DFT results

[r²SCAN] O solute at the Σ5(210)[001] STGB in fcc Al, one solute atom per 0.89 nm² (remark: only its sign was checked against measurements): Rice-Wang change in the work of separation per solute atom (negative if embrittling) (solute left where the cleavage finds it) = -0.29 eV, change in the work of separation per area (solute left where the cleavage finds it) = -0.05 J/m²
[rev-vdW-DF2] MoI4 adsorbed at 6.5 CH3 nm⁻² precoverage on the Si-terminated tetragonal MoSi2(112) surface, 1.24 nm² cell (remark: the surface itself rearranges; the layer has a lower arrangement that the search missed; may include a further rebuilding of the surface): longest Mo-I bond length within the adsorbate = 2.60 Å
[HSE06 ΔSCF] amorphous Al2O3 on amorphous In3GaZn2O8, Zn atom (bonded to 4 O at 1.95 to 2.07 Å; 1.3 Å from the defect's centre; 0.7 Å into the amorphous In3GaZn2O8 from the interface) at an In vacancy with added 2 H (charge +1; 1.5 Å into the amorphous In3GaZn2O8 from the interface) in a stack (remark: atoms' shifts narrowly missed their lab check; one small model of the interface; includes a wider rearrangement of the stack): core-level Zn 2p binding-energy shift (relative to the mean line inside the amorphous In3GaZn2O8 without the defect) = 1.01 eV
[r²SCAN] IrO2 in P42/mnm, Zr on Ir's site: Bader charge of Zr = 2.70 e, magnetic moment of Zr = 0 μB, relaxation volume = 6.7 Å³, shortest Zr-O distance = 2.04 Å
[DD-RSH-CAM] ordered GeSe0.75S0.25 in P-1, No. 2, Au_Ge, an ordered alloy, on the 2i site with 1 S + 2 Se neighbours at a mean 2.53 Å: distance from the Au atom to its nearest neighbour, S (charge 0) = 2.36 Å, displacement of the Au atom from the lattice site (charge 0) = 0.84 Å, distance from the Au atom to its nearest neighbour, S (charge -1) = 2.43 Å, displacement of the Au atom from the lattice site (charge -1) = 0.84 Å, distance from the Au atom to its nearest neighbour, Ge (charge -3) = 2.54 Å, displacement of the Au atom from the lattice site (charge -3) = 0.35 Å
[r2SCAN on HSE06 geometries] alpha-Al2O3, Ga_Al–Ca_Al center, charge 0, spin 1/2, about C1 symmetry, nucleus: O with 2 Al at 1.87 to 1.93 Å, 1 Ga at 1.93 Å and 1 Ca at 2.15 Å, 2.18 Å from the atom with the most spin: quadrupole coupling eQVzz/h of ¹⁷O = -4.65 MHz, net spin on the atom (in its Voronoi cell) = 0.350 electrons
[HSE06//r2SCAN+rVV10] GaN(10-10) passivated by one OH on each outermost Ga and one H on each outermost N, with 8.1 HF per nm² adsorbed, 0.99 nm² cell (remark: a rebuilt layer, which a real surface needn't reach): highest occupied level of the slab's upper half (relative to vacuum) = -5.90 eV, lowest unoccupied level of the slab's upper half (relative to vacuum) = -2.12 eV
[RPBE//r2SCAN+rVV10] F-adsorbed Cu(100) (θ = 1.0 F/nm², initially adsorbate-free surface), reaction F(g) → F(surface), 1.01 nm² cell (remark: r2SCAN+rVV10 missed its lab check): mean reaction energy (from zero up to this coverage) = -3.65 eV
[r2SCAN+rVV10] Fe5 adsorbed on single-layer 1T-HfS2, lowest form found, unreacted with the surface (remark: this method missed its lab check; the flat form isn't level): binding energy per atom against isolated adatoms (positive if bound) = -0.37 eV, energy to detach one atom as an isolated adatom = -0.33 eV, energy per atom relative to the bulk metal = 1.64 eV, binding energy per atom against free atoms (positive if bound) = 3.24 eV
[LAK ΔSCF on r2SCAN geometries] amorphous In2O3, O atom (neighbours In at 2.01 Å (which has 5 O), In at 2.08 Å (5 O), In at 2.09 Å (5 O); 2.44 Å from the defect) at an O vacancy (charge +2; the missing O was bonded to 3 In; nearest metals In at 2.1 Å, In at 2.2 Å, In at 2.4 Å, In at 2.8 Å and In at 3.3 Å) (remark: not checked against measurements; a learned potential made the glass; without the cell's charged background, about 0.2 eV higher per unit of positive charge): core-level O 1s binding-energy shift (relative to its element's mean in the defect-free film) = 0.21 eV
[r²SCAN] NbAl3 in I4/mmm, Be on Nb's site: Bader charge of Be = 0.39 e, magnetic moment of Be = 0 μB, relaxation volume = -2.0 Å³, shortest Be-Al distance = 2.64 Å
[RPBE//rev-vdW-DF2] the reaction SiCl3OCH(CH3)2* → CH3CH(CH3)O* + SiCl3* on Si/Ti-terminated C54-TiSi2(131) (axes a < b < c) (remark: the path may rise further; a lower path, on which other bonds change too, may exist; only an estimate, as no saddle converged; further bonds break past the saddle; the reactant is unbound in this method, so this means little): activation barrier from the adsorbed reactant = 0.92 eV
[LAK on r2SCAN geometries] Ga-site-doped GaN (P63mc, [Hf]/([Hf]+[Ga]) = 6.25%, N_Hf = 2.7×10²¹ cm⁻³), periodic array of neutral dopants, at the undoped r2SCAN lattice, no spin-orbit coupling (remark: not checked against measurements): dopant scattering potential for electrons (rms matrix element times cell volume, between states 0.61 Å⁻¹ apart and 1.21 eV from the band edge) = 30 eV Å³
[LAK on r2SCAN geometries] amorphous In-Ga-Zn-O (In:Ga:Zn = 2:1:2), O atom (bonded to 2 In, 1 Ga and 1 Zn; 3.22 Å from the defect) at an O vacancy holding two H (charge 0; as two H on metals; the missing O was bonded to 3 In and 1 Zn; nearest metals In at 2.0 Å, Zn at 2.1 Å, In at 2.2 Å, In at 2.3 Å and Zn at 3.6 Å) (remark: such values missed their lab check; a learned potential made the glass): quadrupole coupling C_Q of ¹⁷O = 3.48 MHz
[r2SCAN+rVV10//rev-vdW-DF2] N-transfer step from adsorbed NH2N to the Pt(111) surface, NH2N* → NH2* + N* (remark: not checked against measurements): reaction energy (each species adsorbed separately) = -0.73 eV
[RPBE] Cu diffusion along the coincidence interface of Ru(0001) with TiN(001), matched at 16:11 surface cells, rotated by 4.3°, TiN strained by 3.1% and -0.2% (remark: the same calculation in r2SCAN missed its lab check; an idealized interface): migration barrier of the pair of substitutional Cu and a vacancy on Ru sites (along [2-1-10]) = 2.62 eV, migration barrier of the pair of substitutional Cu and a vacancy on Ru sites (along [01-10]) = 2.62 eV
[harmonic transition-state theory on r2SCAN+rVV10//rev-vdW-DF2] the reaction SiHCl3* → SiCl3* + H* on Ru/Si-terminated CsCl-type RuSi(110) precovered with 16.5 Ru per nm², 0.97 nm² cell (remark: the same calculation in rev-vdW-DF2 missed its lab check on clean surfaces' barriers; the program warned about an electronic state; an adsorbed state may be short-lived; it may split as it lands; the saddle is mainly another motion than the bond's breaking; may be too fast, as any rise to the separated fragments isn't counted): log10 of the forward rate constant in s⁻¹ (200 °C) = 11.0, log10 of the forward rate constant in s⁻¹ (300 °C) = 11.3, log10 of the forward rate constant in s⁻¹ (400 °C) = 11.4
[r²SCAN] a-In-Zn-O (cation ratio In:Zn = 1:2), O atom (bonded to 2 In and 3 Zn; 3.10 Å from the defect) at an O vacancy (charge 0; the missing O was bonded to 2 In and 2 Zn; nearest metals Zn at 1.5 Å, Zn at 1.6 Å, In at 2.3 Å, In at 2.6 Å and Zn at 2.9 Å) (remark: such values missed their lab check; a learned potential made the glass; the sign means little, as η is near 1): quadrupole coupling C_Q of ¹⁷O = -1.79 MHz, field-gradient asymmetry η = 0.94
[optB88-vdW//rev-vdW-DF2] reaction Al(acac)I2* → Al(acac)I* + I* on Al/Cu-terminated η2-CuAl(001) (axes b < c < a), acac: acetylacetonate (remark: the same calculation in rev-vdW-DF2 missed its lab check): activation barrier from the adsorbed reactant = 0.06 eV, energy of the transition state relative to the gas-phase reactant = -2.53 eV
[rev-vdW-DF2] atomic H adsorbed on Mo(321) precovered with 5.4 Si per nm², 1.11 nm² cell (remark: this method missed its lab check on clean surfaces): formation energy (against H2(g)) = -0.65 eV, change in adsorption energy from the clean surface (positive if weaker) = 0.11 eV
[PBEsol at r2SCAN's lattice] baddeleyite (ZrO2), Si_Zr–Ge_Zr center, charge +1, C1 symmetry, local vibrational mode: the 3rd highest of 3 (remark: its lab check passed, but had no case like this; may lie within the host's longitudinal optical band): harmonic wavenumber = 789 cm-1
[rev-vdW-DF2] CH3CH2OH* → CH3CHOH* + H* on Ru(0001) precovered with 5.9 Cl/nm², 1.02 nm² cell (remark: not checked against measurements): reaction energy (each species adsorbed separately) = 0.29 eV
[LAK on r2SCAN geometries] a-Ga-Zn-O (cation ratio Ga:Zn = 1:1), O atom (bonded to 2 Ga and 1 Zn; 2.74 Å from the defect) at interstitial H (charge -1; as a hydroxyl; nearest metals Zn at 2.4 Å, Zn at 2.5 Å, Ga at 2.6 Å, Ga at 2.7 Å and Zn at 2.7 Å) (remark: such values missed their lab check; a learned potential made the glass; metals trap two of the electrons; includes a lasting rearrangement of the glass): quadrupole coupling C_Q of ¹⁷O = 5.57 MHz
[GGA-PBEsol] bare monoclinic HfO2(-111), band of the symmetric C-H stretch of CH3 bonded to N (the lower in wavenumber of 2 such; 2 modes per cell) at the reacting site after the step SiMe2(NMe2)2 → SiMe2(NMe2)* + NMe2*, 1.3 nm² cell (remark: such values missed their lab check in r2SCAN+rVV10; the product may have lower forms): harmonic wavenumber (intensity-weighted mean) = 2832 cm-1